First-principles data

Task: estimate the MS2 result for Ti4RuRh [P4/mmm].
Answer: DOS near EF (about ±0.2 eV) 0.728 states/eV per atom

Q: What does PBEsol+SOC give for MoTi2Si2 [#127] (on the lattice of V2MoSi2)?
A: The DOS near EF (about ±0.2 eV) is 0.450 states/eV per atom.